{"formula": "Co6Ru", "sg": "R-3, No. 148", "case": "(10-11) surface, t_film = 4.1 Å", "xc": "PBEsol", "net magnetic moment μ [Bohr magnetons per atom]": 1.53}
{"formula": "KScRu2O6", "sg": "Imm2", "case": "(100) surface, 11.3 Å film", "xc": "r²SCAN", "net magnetic moment μ [Bohr magnetons per atom]": 0.40}
{"formula": "Co4Pd", "sg": "P-3m1", "xc": "PBEsol", "net magnetic moment μ [Bohr magnetons per atom]": 1.39}
{"formula": "lithium", "case": "(0001) surface slab, approximately 15 Å thick, with Mn on the outermost Li sites", "xc": "r²SCAN", "net magnetic moment μ [Bohr magnetons per atom]": 1.48}
{"formula": "Fe3Sn", "case": "(10-10) film, about 9 Å thick, with Ge for the outermost Sn", "xc": "PBEsol", "net magnetic moment μ [Bohr magnetons per atom]": 1.67}
{"formula": "CsPrS2", "sg": "R-3m, No. 166", "xc": "PBEsol+SOC", "net magnetic moment μ [Bohr magnetons per atom]": 0.49}
{"formula": "RhSnU", "sg": "P-62m, No. 189", "xc": "PBEsol", "net magnetic moment μ [Bohr magnetons per atom]": 0.70}
{"formula": "rock-salt CrN", "sg": "Fm-3m", "case": "(001) surface, 6.1 Å film", "xc": "r2SCAN+rVV10", "remark": "not the ground state", "net magnetic moment μ [Bohr magnetons per atom]": 1.50}
{"formula": "Cs4O4Ru", "sg": "I4/m, No. 87", "case": "(100) surface, t_film = 8.5 Å", "xc": "r2SCAN+D3(BJ)", "remark": "not the ground state", "net magnetic moment μ [Bohr magnetons per atom]": 0.22}
{"formula": "F3InMn", "sg": "C2/m, No. 12", "case": "(100) surface, t_film = 16.2 Å", "xc": "r2SCAN+rVV10", "remark": "not the ground state", "net magnetic moment μ [Bohr magnetons per atom]": 1.00}
{"formula": "Cr2MnO8W", "sg": "Cmmm, No. 65", "case": "(100) surface, t_film = 9.5 Å", "xc": "WC", "remark": "not the ground state", "net magnetic moment μ [Bohr magnetons per atom]": 0.75}
{"formula": "Ta5Mn4Fe", "sg": "P4/mmm", "xc": "r²SCAN", "net magnetic moment μ [Bohr magnetons per atom]": 0.07}
{"formula": "Bi2MnP2Ru", "sg": "Pm, No. 6", "xc": "r²SCAN", "net magnetic moment μ [Bohr magnetons per atom]": 0.58}
{"formula": "Co3Ni", "sg": "R-3m, No. 166", "xc": "HSE03", "net magnetic moment μ [Bohr magnetons per atom]": 1.65}
{"formula": "Co7Ti5", "sg": "P-3m1, No. 164", "xc": "PBEsol", "net magnetic moment μ [Bohr magnetons per atom]": 0.14}
{"formula": "F4NiSr", "case": "(010) surface slab, ~7 Å thick, indexed on the ordered crystal's axes, outermost F replaced by Cl", "xc": "HSE06", "net magnetic moment μ [Bohr magnetons per atom]": 0.33}
{"formula": "Br6CoCs2Sc", "sg": "P-3m1, No. 164", "case": "(10-10) surface, t_film = 13.1 Å", "xc": "PBEsol", "net magnetic moment μ [Bohr magnetons per atom]": 0.20}
{"formula": "YMnC2", "sg": "P63/mmc", "case": "(11-20) surface, 6.7 Å film", "xc": "HISS", "net magnetic moment μ [Bohr magnetons per atom]": 0.75}
{"formula": "Co2Pt2Cu", "sg": "Imm2", "xc": "SOGGA", "net magnetic moment μ [Bohr magnetons per atom]": 0.81}
{"formula": "Co3Si", "case": "(100) film, about 8 Å thick, with Rh for the outermost Co", "xc": "HSE12s", "net magnetic moment μ [Bohr magnetons per atom]": 0.74}
{"formula": "AgAl2Co", "sg": "P-3m1, No. 164", "case": "(10-10) surface, t_film = 9.8 Å", "xc": "GAM", "net magnetic moment μ [Bohr magnetons per atom]": 0.27}
{"formula": "LiO3U", "sg": "R3c, No. 161", "case": "(11-20) surface, t_film = 5.4 Å", "xc": "PBEsol", "net magnetic moment μ [Bohr magnetons per atom]": 0.20}
{"formula": "NNi6Pd2", "case": "(111) surface slab, ~8 Å thick, indexed on the ordered crystal's axes, outermost Ni replaced by Co", "xc": "r²SCAN", "net magnetic moment μ [Bohr magnetons per atom]": 0.84}
{"formula": "VMoSn3Te10", "sg": "Cm", "xc": "LDA", "remark": "doubtful: the smearing may have much effect on the result", "net magnetic moment μ [Bohr magnetons per atom]": 0.03}
{"formula": "Heusler Co2FeGa", "xc": "LDA", "net magnetic moment μ [Bohr magnetons per atom]": 1.26, "experimental value": "saturation moment per atom 1.29 μB (at 4.2 or 5 K)"}
{"formula": "TiMn2Sb", "sg": "Fm-3m", "xc": "PBEsol", "net magnetic moment μ [Bohr magnetons per atom]": 0.23}
{"formula": "monoclinic ferric arsenate", "case": "(010) surface, t_film = 12.2 Å", "xc": "PBEsol", "remark": "not the ground state", "net magnetic moment μ [Bohr magnetons per atom]": 0.83}
{"formula": "Co2GaV", "sg": "Fm-3m, No. 225", "case": "(110) surface, t_film = 6.0 Å", "xc": "LDA", "net magnetic moment μ [Bohr magnetons per atom]": 0.00}
{"formula": "CrAl3", "sg": "P63/mmc", "xc": "WC", "net magnetic moment μ [Bohr magnetons per atom]": 0.60}
{"formula": "CoCu10PdPt2", "sg": "Pm, No. 6", "xc": "OFR2", "net magnetic moment μ [Bohr magnetons per atom]": 0.13}
{"formula": "CoGdSi3", "sg": "I4mm, No. 107", "case": "(100) surface, t_film = 8.1 Å", "xc": "HSE06", "net magnetic moment μ [Bohr magnetons per atom]": 1.50}
{"formula": "Ir4Mn", "sg": "I4/m, No. 87", "case": "(110) surface, t_film = 12.7 Å", "xc": "HISS", "remark": "not the ground state", "net magnetic moment μ [Bohr magnetons per atom]": 0.87}